DFT results

| formula | space group | functional | result |
|---|---|---|---|
| C8H17ClF2N3O2P | P-1 | r2SCAN+rVV10 shifted to the HSE06 gap | refractive index at long wavelengths 1.57; electronic permittivity 2.47; refractive index at 589 nm 1.58; birefringence at long wavelengths 0.057; birefringence at 589 nm 0.061; Abbe number 61 |
| sodium rhenate(VII) (NaReO4) | I41/a | r2SCAN shifted to the HSE06 gap | refractive index at long wavelengths 1.94; electronic permittivity 3.77; refractive index at 589 nm 1.99; birefringence at long wavelengths 0.008; birefringence at 589 nm 0.007; Abbe number 28 |
| Ca2TaWN5 | Cmc21 | r2SCAN shifted to the HSE06 gap | refractive index at long wavelengths 2.63; electronic permittivity 6.92; refractive index at 589 nm 2.83; birefringence at long wavelengths 0.260; birefringence at 589 nm 0.372; onset of direct absorption at 1 per μm 2.73 eV |
| Al8O5(BO4)(BO3)3 | C2/m | r2SCAN shifted to the HSE06 gap | refractive index at long wavelengths 1.59; electronic permittivity 2.52; refractive index at 589 nm 1.60; birefringence at long wavelengths 0.031; birefringence at 589 nm 0.032; Abbe number 87 |
| HgSb2S4 | C2/m | r2SCAN+rVV10 shifted to the HSE06 gap | refractive index at long wavelengths 3.15; electronic permittivity 9.93; refractive index at 589 nm 3.72; birefringence at long wavelengths 0.330; birefringence at 589 nm 0.544; onset of direct absorption at 1 per μm 2.27 eV |
| C10H6Br6HgN2 | C2/m | r2SCAN+rVV10 shifted to the HSE06 gap | refractive index at long wavelengths 1.93; electronic permittivity 3.71; refractive index at 589 nm 1.99; birefringence at long wavelengths 0.235; birefringence at 589 nm 0.262; Abbe number 20 |
| C18H16Cl4N2O2 | P-1 | r2SCAN+rVV10 shifted to the HSE06 gap | refractive index at long wavelengths 1.92; electronic permittivity 3.67; refractive index at 589 nm 2.08; birefringence at long wavelengths 0.654; birefringence at 589 nm 0.939; onset of direct absorption at 1 per μm 2.58 eV |
| CsLiCd3O4 | Cm | r2SCAN shifted to the HSE06 gap | refractive index at long wavelengths 2.04; electronic permittivity 4.14; refractive index at 589 nm 2.19; birefringence at long wavelengths 0.022; birefringence at 589 nm 0.064; onset of direct absorption at 1 per μm 2.31 eV |
| Pb4GdSb3O13 | R3m | r2SCAN shifted to the HSE06 gap | refractive index at long wavelengths 2.18; electronic permittivity 4.76; refractive index at 589 nm 2.26; birefringence at long wavelengths 0.001; birefringence at 589 nm 0.006; onset of direct absorption at 1 per μm 3.00 eV |
| Ca2GdRuO6 | Pc | r2SCAN shifted to the HSE06 gap | refractive index at long wavelengths 2.20; electronic permittivity 4.85; refractive index at 589 nm 2.32; birefringence at long wavelengths 0.050; birefringence at 589 nm 0.068; Abbe number 11 |
| RbLaCdO3 | P21/m | r2SCAN shifted to the HSE06 gap | refractive index at long wavelengths 1.87; electronic permittivity 3.51; refractive index at 589 nm 1.92; birefringence at long wavelengths 0.159; birefringence at 589 nm 0.179; Abbe number 25 |
| C11H14O4 | P21 | r2SCAN+rVV10 shifted to the HSE06 gap | refractive index at long wavelengths 1.69; electronic permittivity 2.87; refractive index at 589 nm 1.72; birefringence at long wavelengths 0.086; birefringence at 589 nm 0.095; Abbe number 35 |